Calculated properties

PBE gives I replacing S (IS) (next to 1 Pt and 2 Zr) in a sheet of ZrPtS2Se2 (12.5% I) (remark: doubtful: the moment doesn't fit the electron count, so bands are partly filled on this k-mesh) a net spin moment of the cell of 0.500 μB and a largest spin moment on one atom of 0.107 μB.